Relaxed structures from a DFT study of interstitial H in amorphous In-W oxide (In:W = 14:1)

They can include metastable forms and reference structures, such as a clean host or a free molecule. Learned potentials proposed many of the starting structures, and made any amorphous part.

A periodic cell (HIn56O96W4, charge +1), relaxed in HSE06:
157
Lattice="12.7012 0 0 0 12.7012 0 0 0 12.7012" pbc="T T T"
O 5.771 11.112 0.24
O 1.457 2.655 0.448
In 4.233 7.385 0.383
O 7.877 7.573 0.36
O 2.258 11.993 0.502
O 8.801 10.462 0.723
O 7.079 3.142 0.761
O 2.99 9.044 0.817
In 6.275 0.368 0.914
In 3.032 1.252 0.965
O 0.78 6.247 0.983
O 0.09 9.228 1.239
In 10.474 9.192 1.248
In 3.896 10.822 1.177
In 12.165 1.904 1.308
In 5.441 4.401 1.276
In 2.004 4.512 1.438
In 11.455 5.444 1.402
In 0.406 11.386 1.494
O 5.556 8.706 1.739
O 9.541 4.751 1.778
O 3.688 5.923 1.774
O 3.866 3.207 1.904
In 8.744 2.862 2.016
In 8.413 6.471 2.07
O 12.588 3.804 2.219
O 10.455 7.366 2.256
O 4.52 12.494 2.28
In 8.889 11.782 2.382
O 0.141 0.441 2.522
O 7.627 0.748 2.486
O 10.276 1.524 2.522
O 6.587 5.577 2.499
O 10.852 10.848 2.457
In 0.657 7.653 2.565
O 7.11 10.618 3.05
O 2.582 1.589 3.199
O 1.632 11.045 3.337
O 7.675 8.024 3.388
W 6.192 9.114 3.361
O 2.041 4.292 3.61
O 12.458 5.955 3.589
O 2.272 7.839 3.738
O 7.916 3.314 3.889
W 3.657 2.852 3.959
In 3.644 6.378 4.004
O 5.127 1.826 4.132
O 4.617 4.501 4.142
W 0.159 4.023 4.249
O 12.382 8.775 4.237
O 4.767 10.203 4.154
In 1.24 0.215 4.305
O 11.056 3.971 4.407
In 6.682 4.874 4.439
In 10.873 7.004 4.397
O 5.201 7.751 4.445
In 4.652 12.272 4.367
In 10.799 1.162 4.476
O 0.167 2.228 4.545
O 8.889 5.896 4.535
In 11.026 10.389 4.496
O 9.333 11.848 4.506
In 7.346 1.559 4.745
In 1.621 9.58 4.741
O 11.979 12.254 5.075
O 9.859 8.662 5.254
O 6.945 9.35 5.482
O 2.964 12.667 5.525
In 8.002 7.53 5.563
O 6.511 12.551 5.594
O 3.04 2.802 5.658
O 9.329 1.956 5.758
In 9.61 4.295 5.77
O 0.673 4.593 5.887
In 8.058 11.043 5.852
O 6.635 6.028 6.147
In 4.95 9.128 6.15
O 6.582 3.067 6.186
O 3.355 6.118 6.269
O 2.864 8.96 6.288
O 10.813 6.223 6.412
O 0.887 10.782 6.48
H 7.368 3.533 6.575
O 10.839 10.565 6.714
O 0.653 0.627 6.963
In 2.578 4.3 7.145
O 4.59 10.94 7.062
W 12.11 11.837 7.191
In 10.668 8.346 7.26
In 2.717 0.983 7.397
In 2.069 7.392 7.447
O 11.214 3.373 7.502
O 8.514 4.059 7.54
In 5.205 6.148 7.614
O 8.611 7.679 7.589
O 0.048 8.064 7.606
O 10.933 0.488 7.666
In 2.647 10.656 7.705
In 12.007 5.298 7.822
In 5.964 12.228 7.821
O 7.661 10.858 7.871
In 9.409 2.047 7.977
O 4.509 4.157 8.09
O 4.631 1.155 8.159
In 5.992 2.692 8.161
O 5.535 8.336 8.17
In 12.587 2.086 8.255
O 1.882 2.714 8.326
O 1.27 5.631 8.317
O 7.527 1.136 8.456
In 8.48 5.729 8.834
O 12.457 11.242 8.829
In 7.484 8.937 8.887
O 2.443 8.953 8.947
O 2.464 12.215 8.988
O 3.665 6.415 9.111
O 10.562 5.691 9.304
O 10.765 8.952 9.3
O 6.402 5.75 9.381
In 0.246 9.183 9.405
O 5.73 12.071 9.92
O 9.774 2.372 10.035
In 4.131 8.217 9.982
O 0.021 1.272 10.157
O 8.487 7.446 10.2
O 5.746 2.834 10.28
In 4.63 4.729 10.261
O 9.798 12.176 10.332
In 7.73 12.35 10.267
O 0.029 4.203 10.382
In 4.557 0.934 10.529
In 1.493 5.864 10.461
O 7.842 10.147 10.62
O 0.193 7.481 10.713
In 10.688 7.246 10.77
In 9.945 10.242 10.762
O 8.389 4.649 10.944
In 1.255 12.246 10.92
In 1.42 2.78 10.975
In 10.637 4.106 10.966
O 2.622 1.127 11.138
O 2.786 4.373 11.142
O 0.959 10.22 11.069
In 10.914 0.938 11.226
In 7.56 2.832 11.443
In 7.172 6.425 11.47
O 2.793 7.328 11.488
O 5.558 8.238 11.503
O 7.69 0.836 11.961
O 10.803 8.932 11.982
O 5.396 5.499 12.169
O 10.857 5.763 12.17
In 1.276 8.587 12.303
O 10.853 2.576 12.536
O 12.296 12.577 12.475
O 4.806 1.322 12.584
In 7.051 9.521 12.6

A periodic cell (HIn56O96W4, charge +1), relaxed in r2SCAN:
157
Lattice="12.7012 0 0 0 12.7012 0 0 0 12.7012" pbc="T T T"
O 5.691 11.048 0.253
In 4.247 7.377 0.391
O 7.891 7.503 0.404
O 1.413 2.61 0.471
O 2.195 11.985 0.533
O 8.807 10.498 0.682
O 7.005 3.197 0.834
In 6.236 0.273 0.931
In 3.099 1.254 0.895
O 0.779 6.219 0.945
O 2.948 8.993 0.894
In 12.146 1.842 1.261
In 10.416 9.144 1.258
O 0.057 9.191 1.276
In 3.811 10.783 1.307
In 5.379 4.445 1.353
In 1.975 4.475 1.423
In 11.429 5.441 1.388
In 0.319 11.374 1.569
O 5.558 8.67 1.732
O 9.527 4.702 1.773
O 3.68 5.91 1.788
In 8.749 2.799 1.913
O 3.82 3.166 1.892
In 8.363 6.383 2.174
O 12.478 3.747 2.253
O 10.424 7.329 2.263
In 8.975 11.896 2.311
O 4.476 12.517 2.285
O 10.182 1.348 2.422
O 10.889 10.832 2.421
O 7.559 0.768 2.491
In 0.683 7.636 2.571
O 12.672 0.431 2.676
O 6.505 5.556 2.669
O 7.116 10.665 2.964
O 2.501 1.543 3.182
O 7.705 8.073 3.349
W 6.222 9.161 3.338
O 1.668 11.034 3.325
O 12.448 5.964 3.538
O 1.99 4.227 3.584
O 7.993 3.312 3.834
O 2.293 7.854 3.759
W 3.54 2.82 3.972
In 3.684 6.415 4.029
O 5.044 1.806 4.131
O 4.729 10.205 4.085
O 4.497 4.473 4.182
In 1.248 0.203 4.332
W 0.091 4.054 4.272
O 12.394 8.769 4.274
In 10.865 1.057 4.378
In 10.842 7.016 4.391
In 4.641 12.267 4.422
O 8.88 5.921 4.484
O 5.261 7.748 4.485
In 11.038 10.38 4.481
O 9.387 11.869 4.451
O 0.09 2.254 4.623
O 11.02 4.105 4.561
In 6.533 4.705 4.587
In 7.305 1.531 4.672
In 1.63 9.582 4.777
O 12.046 12.197 5.132
O 9.775 8.768 5.197
O 6.952 9.399 5.439
In 9.219 4.06 5.532
In 7.975 7.532 5.524
O 6.557 12.503 5.571
O 2.925 12.641 5.586
O 9.364 1.841 5.686
O 2.933 2.745 5.696
O 0.726 4.728 5.859
In 8.18 11.01 5.858
O 6.68 3.057 6.048
In 4.977 9.136 6.143
O 6.71 5.989 6.221
O 3.397 6.151 6.282
O 2.893 8.99 6.324
O 10.788 6.492 6.407
O 0.913 10.771 6.55
O 10.815 10.588 6.738
O 4.624 10.992 6.975
O 0.619 0.681 7.111
In 2.545 4.311 7.154
In 10.63 8.464 7.244
W 12.139 11.856 7.226
In 2.695 1.067 7.437
O 11.482 3.63 7.411
In 2.175 7.423 7.533
O 10.895 0.471 7.63
O 8.842 3.972 7.597
In 5.233 6.187 7.631
O 8.575 7.72 7.572
In 12.131 5.667 7.681
O 0.082 7.99 7.658
In 2.711 10.729 7.723
In 6.013 12.256 7.771
In 9.303 1.837 7.882
H 10.632 3.809 7.869
O 7.716 10.871 7.879
In 6.059 2.798 7.982
O 4.676 1.21 8.079
O 4.488 4.188 8.051
O 5.541 8.384 8.187
O 1.833 2.753 8.445
O 1.359 5.648 8.395
O 7.489 1.119 8.527
In 12.464 2.136 8.48
In 8.54 5.737 8.722
In 7.494 8.947 8.912
O 12.467 11.248 8.879
O 2.469 9.036 8.998
O 3.729 6.471 9.14
O 2.585 12.271 9.068
O 10.635 5.699 9.25
O 10.764 8.985 9.307
O 6.473 5.69 9.355
In 0.261 9.199 9.426
O 10.428 2.359 9.627
O 5.705 12.006 9.873
In 4.154 8.283 10.028
O 5.687 2.831 10.164
In 4.631 4.739 10.241
O 8.519 7.391 10.196
O 0.142 1.16 10.287
O 9.773 12.2 10.302
In 7.68 12.297 10.332
In 4.538 0.916 10.401
O 0.059 4.185 10.519
In 1.47 5.842 10.555
In 10.693 7.245 10.742
O 0.19 7.487 10.728
O 7.844 10.118 10.662
In 9.961 10.27 10.811
In 10.628 4.093 10.943
O 8.421 4.451 10.899
In 1.489 2.768 10.983
In 1.338 12.217 11.027
O 0.913 10.223 11.138
In 10.936 0.917 11.216
O 2.83 4.384 11.239
O 2.694 1.124 11.259
In 7.279 2.822 11.535
In 7.264 6.326 11.478
O 2.798 7.341 11.502
O 5.588 8.213 11.527
O 7.736 0.841 11.998
O 10.822 8.92 11.994
O 5.45 5.456 12.168
O 10.793 5.766 12.161
In 1.246 8.561 12.344
O 4.919 1.349 12.504
O 10.715 2.55 12.516
In 7.033 9.47 12.647
O 12.217 12.625 12.628

A periodic cell (HIn56O96W4, charge +1), relaxed in HSE06:
157
Lattice="12.7012 0 0 0 12.7012 0 0 0 12.7012" pbc="T T T"
O 5.76 11.072 0.248
In 4.225 7.403 0.392
O 7.825 7.459 0.391
O 1.434 2.628 0.505
O 2.234 11.993 0.534
O 2.962 9.038 0.84
O 8.762 10.412 0.756
In 6.264 0.308 0.938
In 3.103 1.257 0.93
O 7.003 3.168 0.854
O 0.782 6.236 0.973
In 3.875 10.805 1.216
In 12.134 1.868 1.29
In 5.388 4.456 1.344
O 0.068 9.21 1.256
In 10.455 9.166 1.251
In 1.977 4.506 1.445
In 11.422 5.454 1.398
In 0.353 11.385 1.563
O 9.51 4.729 1.744
O 3.699 5.932 1.767
O 5.524 8.724 1.752
O 3.825 3.197 1.891
In 8.736 2.836 1.961
In 8.349 6.4 2.168
O 10.41 7.346 2.24
O 12.488 3.779 2.25
O 4.497 12.499 2.284
O 10.853 10.837 2.449
In 8.876 11.757 2.387
O 7.61 0.734 2.495
O 10.245 1.514 2.471
O 12.699 0.433 2.64
In 0.656 7.653 2.577
O 6.526 5.523 2.668
O 7.082 10.646 3.082
O 2.516 1.557 3.175
O 7.636 8.049 3.36
W 6.165 9.135 3.377
O 1.62 11.041 3.356
O 12.419 5.978 3.53
O 1.996 4.252 3.572
O 2.263 7.859 3.758
O 7.963 3.314 3.861
W 3.547 2.837 3.955
In 3.639 6.417 4.036
O 5.051 1.838 4.11
O 4.487 4.5 4.167
O 4.722 10.223 4.152
In 1.233 0.211 4.318
W 0.088 4.065 4.266
O 12.378 8.782 4.256
In 10.842 1.082 4.39
In 10.831 7.034 4.377
In 4.609 12.284 4.406
O 8.895 5.926 4.486
O 5.191 7.772 4.471
In 11.033 10.395 4.503
O 9.359 11.854 4.49
O 0.11 2.278 4.596
O 11.031 4.109 4.573
In 6.508 4.708 4.593
In 7.286 1.546 4.71
In 1.597 9.589 4.793
O 12.027 12.255 5.144
O 9.757 8.755 5.171
In 9.218 4.067 5.51
In 7.994 7.525 5.53
O 6.918 9.348 5.477
O 2.913 0.01 5.577
O 6.507 12.525 5.58
O 9.353 1.859 5.688
O 2.952 2.785 5.659
O 0.744 4.743 5.825
In 8.078 11.009 5.82
O 6.679 3.072 6.077
O 6.68 6.019 6.184
In 4.947 9.148 6.168
O 3.409 6.155 6.295
O 2.872 8.983 6.318
O 10.822 6.521 6.395
O 0.935 10.835 6.532
O 10.925 10.502 6.689
O 4.593 10.977 7.037
In 2.574 4.316 7.133
O 0.526 0.731 7.209
In 10.648 8.462 7.223
W 12.111 11.89 7.246
O 11.521 3.647 7.398
In 2.658 1.032 7.465
In 2.177 7.417 7.519
O 10.738 0.313 7.597
O 8.922 3.995 7.574
In 5.255 6.175 7.643
O 8.589 7.71 7.576
In 12.136 5.679 7.67
O 0.106 7.985 7.663
In 2.674 10.703 7.736
H 10.63 3.816 7.774
O 7.677 10.857 7.849
In 5.984 12.245 7.804
In 9.309 1.837 7.876
In 6.027 2.759 7.985
O 4.511 4.188 8.049
O 4.65 1.19 8.107
O 5.539 8.363 8.198
O 1.894 2.763 8.395
O 1.367 5.646 8.367
O 7.49 1.127 8.516
In 12.533 2.288 8.581
In 8.574 5.741 8.714
In 7.489 8.936 8.886
O 12.426 11.226 8.871
O 2.482 9 8.99
O 2.541 12.245 9.06
O 3.755 6.44 9.155
O 6.514 5.669 9.339
O 10.655 5.698 9.254
O 10.781 8.946 9.293
In 0.265 9.184 9.418
O 10.473 2.323 9.592
O 5.717 12.037 9.901
In 4.146 8.252 10.031
O 5.694 2.829 10.179
In 4.634 4.724 10.235
O 8.532 7.375 10.199
O 0.188 1.163 10.297
In 4.568 0.941 10.444
O 0.081 4.099 10.391
O 9.764 12.182 10.381
In 7.685 12.299 10.353
In 1.474 5.827 10.509
O 7.847 10.104 10.636
O 0.202 7.47 10.724
In 9.959 10.229 10.735
In 10.708 7.221 10.755
In 10.653 4.061 10.92
O 8.455 4.426 10.912
In 1.358 12.21 11.031
In 1.504 2.757 11.07
O 0.949 10.209 11.105
In 11 0.88 11.202
O 2.815 4.387 11.209
O 2.712 1.117 11.253
In 7.278 6.289 11.455
O 2.788 7.322 11.502
O 5.547 8.222 11.547
In 7.282 2.842 11.552
O 7.699 0.862 11.981
O 10.778 8.912 11.979
O 5.485 5.396 12.132
O 10.892 5.716 12.134
In 1.257 8.563 12.328
O 4.904 1.342 12.544
O 10.803 2.523 12.461
In 7.037 9.441 12.634
O 12.27 12.591 12.605

A periodic cell (HIn56O96W4, charge +1), relaxed in r2SCAN:
157
Lattice="12.7012 0 0 0 12.7012 0 0 0 12.7012" pbc="T T T"
O 5.703 11.036 0.231
O 1.392 2.654 0.449
In 4.221 7.399 0.384
O 7.889 7.487 0.404
O 2.218 12.028 0.504
O 8.838 10.466 0.623
In 3.127 1.304 0.814
In 6.254 0.271 0.88
O 2.944 9.023 0.86
O 6.898 3.131 1.013
O 0.764 6.251 0.98
In 12.188 1.865 1.298
In 10.443 9.104 1.281
O 0.072 9.2 1.29
In 3.812 10.808 1.254
In 1.95 4.504 1.435
In 5.348 4.509 1.425
In 11.429 5.466 1.426
In 0.362 11.364 1.556
O 9.519 4.702 1.743
O 5.566 8.651 1.726
O 3.772 3.194 1.84
O 3.666 5.944 1.784
In 8.753 2.797 1.912
In 8.384 6.393 2.192
O 4.492 12.561 2.193
O 12.471 3.772 2.26
O 10.463 7.309 2.326
In 8.963 11.845 2.296
O 10.195 1.346 2.38
O 10.88 10.807 2.421
O 7.574 0.73 2.479
In 0.684 7.654 2.61
O 12.67 0.4 2.665
O 6.516 5.613 2.706
O 7.122 10.655 2.929
O 2.474 1.565 3.148
W 6.228 9.148 3.328
O 1.712 11.049 3.294
O 7.74 8.094 3.355
O 1.974 4.237 3.599
O 12.516 5.962 3.619
O 2.344 7.905 3.72
O 8.024 3.346 3.826
W 3.537 2.82 3.928
O 5.047 1.821 4.018
In 3.688 6.441 4.043
O 4.487 4.49 4.104
O 4.757 10.228 4.072
In 1.264 0.197 4.334
In 10.866 1.005 4.329
W 0.096 4.03 4.296
O 12.451 8.767 4.296
In 4.701 12.294 4.31
O 9.413 11.826 4.44
O 8.925 5.939 4.521
In 10.897 6.95 4.488
O 5.265 7.784 4.479
In 11.056 10.333 4.483
In 7.316 1.546 4.623
O 0.049 2.219 4.566
O 11.027 4.146 4.593
In 6.516 4.699 4.595
In 1.697 9.615 4.769
O 12.055 12.159 5.103
O 9.855 8.706 5.256
O 6.974 9.411 5.434
In 9.215 4.064 5.537
In 7.994 7.549 5.526
O 6.57 12.508 5.517
O 3.019 12.646 5.484
O 9.371 1.829 5.613
O 2.976 2.754 5.667
In 8.177 11.038 5.848
O 6.551 3.023 5.934
O 0.705 4.551 5.937
O 6.68 6.033 6.196
In 5 9.186 6.154
O 3.349 6.173 6.259
O 2.93 8.995 6.334
O 10.887 6.407 6.525
O 1.007 10.806 6.508
O 10.897 10.572 6.764
O 0.761 0.642 6.935
O 4.658 11.008 7.047
In 2.58 4.34 7.145
W 12.203 11.828 7.189
In 2.839 1.077 7.298
In 10.703 8.405 7.298
O 11.269 3.274 7.519
In 2.063 7.45 7.487
O 8.52 3.982 7.558
In 5.206 6.224 7.617
O 8.596 7.722 7.577
O 0.115 8.236 7.638
O 11.021 0.477 7.673
In 6.08 12.32 7.73
In 9.493 1.994 7.775
In 11.954 5.211 7.803
In 2.741 10.74 7.773
O 7.741 10.885 7.861
O 4.778 1.277 7.994
In 6.222 2.878 7.954
O 4.548 4.214 7.99
O 5.551 8.377 8.193
In 12.676 2.045 8.279
O 1.23 5.66 8.316
O 7.642 1.168 8.436
O 1.961 2.733 8.406
In 8.482 5.778 8.672
In 7.509 8.97 8.909
O 12.632 11.317 8.856
O 2.478 9.051 9.014
O 3.645 6.454 9.106
O 2.68 12.365 9.063
O 10.51 5.629 9.331
O 6.444 5.714 9.369
O 10.738 9.026 9.35
In 0.249 9.258 9.462
O 5.761 12.093 9.833
O 9.929 2.35 9.898
In 4.143 8.256 10.012
O 5.637 2.832 10.097
O 0.039 1.24 10.213
H 9.017 2.471 10.201
In 4.601 4.728 10.194
O 8.493 7.394 10.21
In 4.442 0.917 10.255
In 7.728 12.394 10.278
O 12.678 4.226 10.422
O 9.81 12.177 10.354
In 1.471 5.878 10.452
In 10.677 7.27 10.723
O 0.178 7.497 10.707
O 7.802 10.154 10.65
In 9.889 10.255 10.933
In 1.396 2.814 10.974
In 1.301 12.264 11.027
In 10.576 4.159 11.065
O 8.323 4.349 11.082
O 2.775 4.396 11.157
O 0.922 10.254 11.171
In 10.929 0.893 11.294
O 2.647 1.185 11.25
In 7.266 6.269 11.492
O 2.78 7.332 11.497
O 5.564 8.175 11.531
In 6.954 2.822 11.701
O 7.77 0.894 11.999
O 10.867 8.904 12.022
O 5.454 5.353 12.155
O 10.786 5.849 12.209
In 1.225 8.546 12.343
O 4.971 1.384 12.394
O 10.813 2.573 12.531
In 7.022 9.444 12.621
O 12.288 12.632 12.598

A periodic cell (HIn56O96W4, charge +1), relaxed in HSE06:
157
Lattice="12.7012 0 0 0 12.7012 0 0 0 12.7012" pbc="T T T"
O 5.832 11.129 0.219
O 7.812 7.456 0.406
O 1.4 2.691 0.458
In 4.139 7.526 0.469
O 2.275 12.073 0.49
O 8.772 10.368 0.722
In 3.103 1.346 0.813
O 2.938 9.175 0.797
In 6.305 0.439 0.89
O 0.764 6.276 1.011
O 6.881 2.991 1.056
In 3.932 10.908 1.116
In 12.183 1.923 1.339
In 10.474 9.136 1.261
O 0.077 9.237 1.265
In 1.949 4.539 1.45
In 5.365 4.482 1.407
In 11.418 5.487 1.426
In 0.432 11.393 1.525
O 9.5 4.736 1.717
O 3.713 5.948 1.713
O 5.52 8.753 1.742
O 3.765 3.225 1.845
In 8.745 2.84 1.968
In 8.373 6.417 2.184
O 4.559 12.572 2.205
O 12.495 3.83 2.262
O 10.461 7.337 2.305
In 8.832 11.668 2.391
O 7.654 0.688 2.513
O 10.29 1.571 2.455
O 10.819 10.803 2.454
O 0.008 0.408 2.603
In 0.626 7.678 2.612
O 6.552 5.545 2.679
O 2.479 1.594 3.141
O 7.065 10.633 3.13
O 1.665 11.062 3.318
O 7.652 8.059 3.372
W 6.145 9.101 3.39
O 1.987 4.296 3.6
O 12.492 5.982 3.631
O 2.324 7.898 3.667
W 3.544 2.831 3.92
O 8.008 3.347 3.867
O 5.052 1.86 4.005
O 4.48 4.514 4.089
In 3.597 6.403 4.081
O 4.727 10.219 4.168
In 1.253 0.21 4.312
In 10.838 1.025 4.348
W 0.093 4.047 4.293
O 12.445 8.786 4.289
In 4.69 12.29 4.292
O 5.168 7.778 4.448
O 0.067 2.246 4.527
O 8.942 5.943 4.525
In 10.884 6.963 4.484
In 11.051 10.346 4.494
O 9.381 11.806 4.489
O 11.041 4.15 4.62
In 6.491 4.689 4.591
In 7.32 1.544 4.665
In 1.699 9.613 4.75
O 12.036 12.196 5.085
O 9.844 8.699 5.251
In 9.216 4.069 5.532
O 6.918 9.316 5.49
O 6.524 12.52 5.527
O 3.022 12.694 5.45
O 9.363 1.838 5.634
O 2.991 2.782 5.643
In 8.011 7.518 5.551
In 8.058 11.001 5.785
O 0.717 4.555 5.92
O 6.556 3.027 5.955
O 6.622 6.055 6.143
In 4.956 9.171 6.197
O 3.333 6.166 6.284
O 2.897 8.973 6.321
O 10.933 6.427 6.516
O 1.022 10.834 6.485
O 10.96 10.542 6.736
O 0.757 0.638 6.926
In 2.58 4.33 7.145
O 4.628 10.978 7.107
W 12.207 11.831 7.175
In 2.835 1.045 7.295
In 10.716 8.397 7.28
O 8.578 4.008 7.536
In 2.046 7.437 7.481
O 11.019 0.461 7.65
O 11.292 3.267 7.56
In 5.22 6.195 7.631
O 8.608 7.685 7.588
O 0.128 8.249 7.633
In 9.495 2.002 7.79
In 11.953 5.207 7.792
In 2.71 10.709 7.792
O 7.702 10.839 7.81
In 6.066 12.279 7.765
In 6.187 2.811 7.944
O 4.761 1.23 8.003
O 4.555 4.195 7.977
O 5.537 8.343 8.22
In -0.001 2.035 8.268
O 1.224 5.659 8.313
O 7.645 1.152 8.421
O 1.973 2.718 8.355
In 8.51 5.745 8.72
O 12.602 11.301 8.831
In 7.502 8.949 8.876
O 2.501 8.999 9.003
O 3.665 6.402 9.137
O 2.644 12.336 9.051
O 10.543 5.642 9.332
O 10.756 8.999 9.324
O 6.461 5.708 9.357
In 0.256 9.248 9.446
O 9.946 2.312 9.909
O 5.761 12.105 9.858
In 4.136 8.193 10.031
O 5.662 2.793 10.074
O 0.064 1.244 10.187
In 4.603 4.667 10.164
O 8.502 7.403 10.214
In 4.467 0.937 10.293
H 9.054 2.308 10.275
In 7.704 12.435 10.333
O 0 4.234 10.426
In 1.476 5.88 10.449
O 9.77 12.178 10.442
O 7.788 10.139 10.626
In 10.694 7.257 10.735
O 0.189 7.508 10.71
In 9.872 10.221 10.818
In 1.387 2.825 10.998
In 10.61 4.142 11.049
O 8.398 4.412 11.035
In 1.326 12.274 10.991
O 2.778 4.398 11.124
O 0.976 10.257 11.109
O 2.64 1.208 11.205
In 10.998 0.862 11.288
In 7.261 6.282 11.472
O 2.767 7.339 11.534
O 5.521 8.108 11.591
In 6.968 2.999 11.693
O 7.727 1.028 11.942
O 10.816 8.926 11.992
O 5.67 4.992 12.059
O 10.841 5.828 12.195
In 1.222 8.59 12.319
O 4.905 1.371 12.414
O 10.906 2.553 12.484
O 12.352 12.571 12.537
In 7.024 9.435 12.614

A periodic cell (HIn56O96W4, charge -1), relaxed in r2SCAN:
157
Lattice="12.7012 0 0 0 12.7012 0 0 0 12.7012" pbc="T T T"
O 5.691 10.983 0.262
In 4.276 7.405 0.352
O 7.859 7.423 0.415
O 2.136 11.944 0.373
O 1.398 2.618 0.462
O 8.802 10.364 0.748
O 0.843 6.384 0.841
In 3.005 1.228 0.884
O 2.878 8.939 0.911
In 6.215 0.213 0.999
O 6.964 3.103 1.002
In 2.06 4.565 1.239
O 0.064 9.19 1.196
In 3.745 10.759 1.172
In 11.446 5.582 1.28
In 10.492 9.107 1.277
In 0.254 11.338 1.329
In 5.433 4.499 1.439
In 12.081 2.139 1.473
O 3.819 3.236 1.825
O 9.56 4.698 1.754
O 3.758 5.967 1.774
O 5.517 8.627 1.805
In 8.701 2.847 2.143
O 12.633 4.052 2.095
O 0.164 0.46 2.248
In 8.429 6.414 2.231
O 4.385 12.455 2.238
O 10.516 7.287 2.297
In 8.882 11.735 2.309
O 10.938 10.85 2.371
O 7.638 0.739 2.511
In 0.941 7.778 2.504
O 10.29 1.571 2.657
O 6.664 5.461 2.782
O 6.951 10.749 2.905
O 2.518 1.619 3.135
O 1.682 11.124 3.219
O 7.765 8.203 3.318
W 6.2 9.196 3.365
O 2.135 4.383 3.498
O 0.166 6.179 3.622
O 2.539 7.995 3.708
W 3.602 2.886 3.897
O 5.072 1.813 3.952
In 3.779 6.438 4.042
In 1.121 0.297 4.149
O 4.628 4.506 4.13
O 8.217 3.234 4.194
W 0.305 4.229 4.184
O 12.573 8.844 4.193
O 4.69 10.153 4.163
O 0.21 2.433 4.323
O 11.197 4.531 4.295
In 4.487 12.242 4.349
In 11.081 6.917 4.421
O 9.364 11.569 4.353
O 8.89 6.014 4.481
In 11.125 10.329 4.46
In 10.358 0.886 4.618
O 5.414 7.721 4.59
In 1.766 9.717 4.707
In 6.676 4.728 4.756
In 7.061 1.573 4.858
O 11.974 12.318 5.045
O 10.024 8.576 5.181
O 2.815 0.015 5.498
In 8.049 7.67 5.491
O 7.039 9.542 5.462
O 3.014 2.818 5.616
In 9.582 4.345 5.592
O 6.231 12.479 5.585
H 11.638 2.654 5.94
O 0.81 4.613 5.885
O 8.698 0.811 6.003
O 10.686 2.487 6
In 8.102 11.343 5.97
O 6.336 3.086 6.102
In 5.057 9.151 6.214
O 3.445 6.123 6.289
O 2.929 8.975 6.264
O 6.878 6.049 6.386
O 0.939 10.879 6.447
O 10.879 6.204 6.486
O 10.896 10.563 6.666
O 0.533 0.789 7.101
O 4.556 10.929 7.107
In 2.599 4.285 7.207
In 10.743 8.385 7.235
W 12.131 11.894 7.214
In 2.044 7.392 7.327
In 2.646 1.024 7.414
O 8.777 3.932 7.479
O 8.683 7.813 7.548
O 0.114 8.203 7.5
O 10.816 0.343 7.692
In 5.26 6.153 7.694
In 2.627 10.635 7.715
In 11.997 5.017 7.834
In 5.886 12.279 7.84
In 9.282 1.841 7.88
O 7.632 10.958 7.974
In 6.06 2.803 8.115
O 4.495 4.178 8.132
O 4.608 1.229 8.155
O 5.629 8.335 8.226
O 1.295 5.683 8.319
In 12.456 2.342 8.462
O 1.949 2.732 8.502
In 8.494 5.772 8.515
O 7.43 1.189 8.642
O 2.483 8.879 8.886
O 12.534 11.259 8.854
In 7.606 8.994 8.962
O 2.53 12.219 9.004
O 3.779 6.375 9.234
O 10.505 5.618 9.273
O 10.796 9.037 9.32
O 6.545 5.52 9.363
In 0.288 9.158 9.368
O 10.394 2.383 9.631
O 5.658 11.98 9.941
In 4.157 8.262 9.984
O 8.474 7.322 10.139
O 9.727 12.262 10.189
O 0.139 1.194 10.25
O 5.637 2.811 10.305
In 4.639 4.719 10.344
In 7.67 12.222 10.312
In 1.532 5.852 10.449
In 4.521 0.912 10.465
O 0.064 4.231 10.551
In 10.641 7.274 10.645
O 0.163 7.433 10.639
O 8.011 10.103 10.723
In 1.292 12.146 10.835
In 1.472 2.765 10.998
In 10.579 4.073 10.961
O 1.163 10.097 11.004
In 10.292 10.482 10.957
O 8.404 4.285 11.127
In 10.957 0.894 11.161
O 2.646 1.089 11.225
O 2.803 4.408 11.376
In 7.397 6.158 11.496
O 2.82 7.324 11.471
O 5.549 8.27 11.523
In 7.225 2.691 11.691
O 10.776 8.84 12.002
O 7.678 0.707 12.059
O 10.715 5.805 12.102
O 11.874 11.863 12.088
O 5.51 5.455 12.213
In 1.208 8.448 12.277
O 10.84 2.474 12.512
O 4.872 1.28 12.572
In 7.073 9.416 12.588
